DFT results

Formula	Symmetry	Case	Theory	Result
beta-Sr2SiO4	P21/c	-	G0W0 from r²SCAN	one-shot GW band gap 7.59 eV
Bi3Ga5O12	Ia-3d	interstitial Ga	the study of a defect (r²SCAN, against HSE06's band edges)	formation energy of the defect with the Fermi level at mid-gap, under growth conditions that favour it 4.17 eV; interstitial E_f at EF = Eg/2 (elemental chemical potential) 2.08 eV